formula & system & method & remark & energy per atom relative to the bulk metal [eV] & cluster binding energy per atom with respect to atoms in vacuum (> 0 if bound) [eV] \\
\hline
Rh cluster of 5 atoms on the Si(111) surface, each top Si site bearing a single CH₃ & lowest-energy isomer identified, without surface reaction & rev-vdW-DF2 & the same calculation in r2SCAN+rVV10 missed its lab check; may include a change of the surface itself & 2.68 & 3.43 \\
W_2 supported on α-cristobalite SiO₂(101) at a surface NH₂ coverage of 4.9 nm⁻² & lowest-energy isomer identified, without surface reaction & rev-vdW-DF2 & the same calculation in r2SCAN+rVV10 missed its lab check; rests on an intact structure that is metastable against reacting with the surface; the surface is metastable, as it has a lower form & 5.19 & 3.54 \\
2-atom Rh cluster on the bare m-HfO₂(1̄11) surface & lowest-energy isomer identified, without surface reaction & DFT-PBEsol & the same calculation in r2SCAN+rVV10 missed its lab check & 2.60 & 4.08 \\